| compound | system | theory | remark | highest occupied state relative to that of the polar Pca2_1 film (anion alignment) [eV] | ΔE<sub>C</sub> relative to the polar Pca21 film (aligned at the anions) [eV] |
|---|---|---|---|---|---|
| monoclinic (P21/c) HfO2 with Ce on 12.5% of the cation sites | clamped to the polar phase's (111) plane at +2% biaxial strain, in its own lowest orientation, one quasi-random Hf28Ce4O64 cell | HSE06 on r²SCAN+rVV10 geometries | not checked against measurements | -0.16 | 0.21 |
| vacancy-compensated Gd-doped Pca2₁ ZrO<sub>2</sub>, Gd on 12.5% of cation sites and vacancies on 3.12% of O sites | clamped to the polar phase's (111) plane at 0% biaxial strain, in its own lowest orientation, one quasi-random Zr28Gd4O62 cell | HSE06 on r²SCAN+rVV10 geometries | not checked against measurements; a more distorted form of the stress-free polar phase is lower; 4f levels left out | 0.00 | 0.00 |